reaction Ru(CH2CHCHCH2)(PhEt)* → Ru(PhEt)* + CH2CHCHCH2* on Ru(0001) precovered with 1.3 PhEt per nm², 1.59 nm² cell, PhEt: ethylbenzene by harmonic transition-state theory on rev-vdW-DF2 (remark: this method missed its lab check on clean surfaces' barriers; the barrier may be far too high, as the path may not begin at the reactant's lowest pose; DFT didn't follow the whole path; may be too fast, as any rise to the separated fragments isn't counted) -> log10 γ (reaction probability per gas-phase collision with the surface, no blocking by the layer, 300 °C) 0.0
reaction Mo(CH2CHCH2)Cp(CO)2* → MoCp(CO)2* + CH2CHCH2* on Mo(321) precovered with 6.6 CO per nm², 1.67 nm² of surface per periodic cell by harmonic transition-state theory on rev-vdW-DF2 (remark: this method missed its lab check on clean surfaces' barriers; the barrier may be far too high, as the path may not begin at the reactant's lowest pose; any barrier to entering the layer is left out; the saddle is mainly another motion than the bond's breaking; may be too fast, as any rise to the separated fragments isn't counted) -> log10 γ (reaction probability per gas-phase collision with the surface, no blocking by the layer, 300 °C) 0.0
CH<sub>3</sub>OH* dissociation to CH<sub>3</sub>O* + H* on CO/Ir(111) with 3.9 CO species/nm², 1.03 nm² of surface per periodic cell by harmonic transition-state theory on RPBE//rev-vdW-DF2 (remark: any barrier to entering the layer is left out) -> log10 γ (reaction probability per gas-phase collision with the surface, no blocking by the layer, 300 °C) -13.0
surface reaction Rh(acac)(CO)<sub>2</sub>* → Rh(CH<sub>3</sub>C(O)CHC(CH<sub>2</sub>)O)(CO)<sub>2</sub>* + H* on the Rh(211) surface carrying 5.6 preadsorbed CH<sub>3</sub> per square nanometre, 1.78 nm² cell, acac: acetylacetonate by harmonic transition-state theory on RPBE//rev-vdW-DF2 (remark: may be too fast, as any rise to the separated fragments isn't counted) -> log10 γ (reaction probability per gas-phase collision with the surface, no blocking by the layer, 300 °C) -22.0
the reaction CoCp(CO)2* → CoCp(CO)* + CO* on Co/Si-terminated CoSi(100) precovered with 2.6 N(CH3)2 per nm², 1.56 nm² cell by harmonic transition-state theory on optB88-vdW//rev-vdW-DF2 (remark: the same calculation in rev-vdW-DF2 missed its lab check on clean surfaces' barriers; no saddle, as the path falls straight to the products; may be too fast, as any rise to the separated fragments isn't counted) -> log10 γ (reaction probability per gas-phase collision with the surface, no blocking by the layer, 300 °C) 0.0